Calculated properties

| compound | symmetry | system | theory | result |
|---|---|---|---|---|
| ZnGa5O8 | I-4m2 | neutral O vacancy (next to 4 Ga), 28-atom cell, from the pure elements | r²SCAN | energy of formation 4.13 eV |
| TaV2Ir3Rh3Co3 | P-1 | - | BEEF-vdW | average volume per atom 13.5 A^3/atom |